Simulation summary

Crystal & Space group & Case & Method & ρ0λ along c [10⁻¹⁶ Ω m²] \\
\hline
hcp Rh & P63/mmc & at 4 GPa & LDA & 2.599 \\
BaMg2AgGa & I4mm & - & r2SCAN & 20.34 \\